Calculations on Al4 Cu1 Rh1 in I422, #97 with DFT (PBE) (remark: doubtful) yield a ΔE_f of -0.4 eV atom⁻¹. Calculations on ordered Sb2Te0.25SeS1.75 in Pm, #6 with r²SCAN+rVV10 (remark: doubtful: it includes the strain energy of another functional's geometry) yield a ΔE_f of -0.3 eV atom⁻¹. Calculations on Ge4 O12 Sn1 Ti1 in C2, #5 with SevenNet-l3i5 (machine-learned potential) yield a ΔE_f of -1.8 eV atom⁻¹. Calculations on lanthanum scandate in R-3c, #167 with LAK yield a ΔE_f of -3.9 eV atom⁻¹. Calculations on ordered In0.4Al0.6As in Imm2, #44 with DFT (PBEsol) yield a ΔE_f of -0.3 eV atom⁻¹. With DFT (PBE), we obtain for Ba2 Sn1 in Pnma, #62 a ΔE_f of -0.6 eV atom⁻¹. Calculations on SnSb in I-4m2 with PET-OMat-S (machine-learned potential) yield a ΔE_f of 0.0 eV atom⁻¹. With PET-OMat-S (machine-learned potential), we obtain for Be2 Br1 N2 Y1 in P-6m2, #187 a ΔE_f of -0.9 eV atom⁻¹. With r2SCAN meta-GGA, we obtain for Ag1 Li4 Na3 S4 in P-43m, #215 (remark: doubtful: it includes the strain energy of another functional's geometry) a ΔE_f of -1.2 eV atom⁻¹. With DFT (PBEsol), we obtain for Zn2Sn2As3P in C2 a ΔE_f of -0.2 eV atom⁻¹. Calculations on elpasolite cesium silver indium chloride with DFT (PBE) (remark: doubtful: it includes the strain energy of another functional's geometry) yield a ΔE_f of -1.4 eV atom⁻¹. With MACE-MPA-0 (machine-learned potential), we obtain for Al2 N1 P1 in P3m1, #156 a ΔE_f of -0.8 eV atom⁻¹.